Calculated properties

| crystal | symmetry | case | method | result |
|---|---|---|---|---|
| B5N4As | I-4 | - | PET-OMAD-S (machine-learned potential) | compression modulus 292 GPa |
| Ga2InAsSb2 | Imm2, orthorhombic | uniaxially strained by +4.5% along [001] | r2SCAN | unit cell dimension a 4.262 Å; b 4.284 Å; unit-cell parameter c 19.23 Å; ρ 5.418 g/cc; average nearest-neighbour interatomic distance 2.626 Å; minimum distance from In to its nearest neighbors 2.676 Å |
| disodium disulfide (NaS) | R3m, rhombohedral | - | PBEsol | calculated energy band gap 1.0 eV |
| Ta4AlW5 | P4/mmm, tetragonal | +1% biaxial strain in (001), no Poisson relaxation | EAM (force field) | ΔE vs. the undeformed cell 5.346 meV/atom; mean in-plane stress (negative in compression) 4.994 GPa |